First-principles data

| Formula | Symmetry | Case | Method | Remark | Result |
|---|---|---|---|---|---|
| monocelsian (BaAl2Si2O8) | - | (11-1) surface, AlSi-terminated, with 2 O beneath | r²SCAN | - | filled surface-state level above E_v 1.36 eV; surface LUMO depth below the bulk conduction band minimum 0.53 eV; direction-averaged surface stress (tensile positive) -0.3 N/m |
| corundum-type In2O3 | R-3c | In vacancy (V_In) | r2SCAN with HSE06 band edges | further charges may be stable | number of singly occupied orbitals in the +3 charge state 0.00; number of singly occupied orbitals in the +2 charge state 1; number of singly occupied orbitals in the +1 charge state 2; number of singly occupied orbitals in the -2 charge state 1; number of singly occupied orbitals in the -3 charge state 0.00 |
| NiMn0.5Rh0.5F6 | R-3 | configurationally random alloy | r2SCAN+U | - | cell volume per atom 11.7 Å³ per atom |
| Zr3CoNiIrAl3 | P-6 | (11-20) surface, terminated by 2 Al, with CoNiIr beneath and, on the other side, Al-terminated, with Zr beneath | r²SCAN | - | average surface energy 2.09 J m⁻²; average tensile surface stress (τ_11 + τ_22)/2 1.8 N/m |